Calculated properties

Q: What does r2SCAN shifted to the HSE06 gap give for Ac1 Li1 O5 U1 (C2/c, monoclinic)?
A: The long-wavelength refractive index is 1.98, the high-frequency relative permittivity is 3.91, the optical constant n at 589 nm is 2.02, the static electronic birefringence is 0.130, the birefringence Δn at 589 nm is 0.135 and the Abbe number is 31.

Q: What does r2SCAN+U shifted to the HSE06 gap give for H4 O9 P2 V1 (P4/ncc, tetragonal)?
A: The long-wavelength refractive index is 1.67, the high-frequency relative permittivity is 2.77, the optical constant n at 589 nm is 1.68, the static electronic birefringence is 0.108, the birefringence Δn at 589 nm is 0.119 and the Abbe number is 51.

In the lab, MgSe (phase not stated) shows a refractive index of 2.48 (at 589 nm). In the lab, MgSe (rock salt, Fm-3m) shows an electronic permittivity of 5.9.
Q: What does r2SCAN+rVV10 shifted to the HSE06 gap give for zinc-blende MgSe (F-43m)?
A: The long-wavelength refractive index is 2.09, the high-frequency relative permittivity is 4.36, the optical constant n at 589 nm is 2.17, the Abbe number is 19, the optical absorption edge at 1 μm⁻¹ (direct transitions only) is 3.68 eV and the theoretical optical absorption onset relative to E_g is 0.02 eV.

Task: estimate the r2SCAN+rVV10 shifted to the HSE06 gap result for KC6HO4Cl2·2H2O (P21/c).
Answer: long-wavelength refractive index 1.95, high-frequency relative permittivity 3.78, optical constant n at 589 nm 2.39, static electronic birefringence 0.209, birefringence Δn at 589 nm 0.453 and optical absorption edge at 1 μm⁻¹ (direct transitions only) 2.25 eV

Task: estimate the r2SCAN+rVV10 shifted to the HSE06 gap result for C₉H₁₂CuN₄O₆ (P1̄, triclinic).
Answer: long-wavelength refractive index 1.64, high-frequency relative permittivity 2.69, optical constant n at 589 nm 1.66, static electronic birefringence 0.206, birefringence Δn at 589 nm 0.223 and Abbe number 42

Task: estimate the r2SCAN+rVV10 shifted to the HSE06 gap result for Au3 Cs1 Na2 Sb2 (R3̄m, rhombohedral).
Answer: long-wavelength refractive index 3.94, high-frequency relative permittivity 15.5, optical constant n at 589 nm 4.14, static electronic birefringence 0.339, birefringence Δn at 589 nm 0.046 and optical absorption edge at 1 μm⁻¹ (direct transitions only) 0.61 eV

Q: What does r2SCAN shifted to the HSE06 gap give for Ca2 O6 Pt1 Sn1 (P2₁/c, monoclinic)?
A: The long-wavelength refractive index is 2.23, the high-frequency relative permittivity is 4.96, the optical constant n at 589 nm is 2.33, the static electronic birefringence is 0.019, the birefringence Δn at 589 nm is 0.020 and the Abbe number is 14.

Task: estimate the r2SCAN+rVV10 shifted to the HSE06 gap result for Ag2 Br8 Nb1 Rb1 (P1̄, triclinic).
Answer: long-wavelength refractive index 2.53, high-frequency relative permittivity 6.42, optical constant n at 589 nm 2.42, static electronic birefringence 0.530, birefringence Δn at 589 nm 0.774 and optical absorption edge at 1 μm⁻¹ (direct transitions only) 0.75 eV

Q: What does r2SCAN shifted to the HSE06 gap give for Y2GeRuO8 (C2)?
A: The long-wavelength refractive index is 2.29, the high-frequency relative permittivity is 5.27, the optical constant n at 589 nm is 2.63, the static electronic birefringence is 0.178, the birefringence Δn at 589 nm is 0.477 and the optical absorption edge at 1 μm⁻¹ (direct transitions only) is 1.99 eV.

Task: estimate the r2SCAN+U+rVV10 shifted to the HSE06 gap result for Cl8 K1 Rb2 W1 (P1̄, triclinic).
Answer: long-wavelength refractive index 1.91, high-frequency relative permittivity 3.66, optical constant n at 589 nm 1.88, static electronic birefringence 0.157, birefringence Δn at 589 nm 0.123 and optical absorption edge at 1 μm⁻¹ (direct transitions only) 1.54 eV

Task: estimate the r2SCAN shifted to the HSE06 gap result for LaCuTa2O7Br (P4/mmm).
Answer: long-wavelength refractive index 2.20, high-frequency relative permittivity 4.85, optical constant n at 589 nm 2.47, static electronic birefringence 0.127, birefringence Δn at 589 nm 0.430 and optical absorption edge at 1 μm⁻¹ (direct transitions only) 2.19 eV

Q: What does r2SCAN+U shifted to the HSE06 gap give for Cs1 F5 Mn1 Rb1 (Pmmm, orthorhombic)?
A: The long-wavelength refractive index is 1.46, the high-frequency relative permittivity is 2.13, the optical constant n at 589 nm is 1.47, the static electronic birefringence is 0.038, the birefringence Δn at 589 nm is 0.040 and the Abbe number is 65.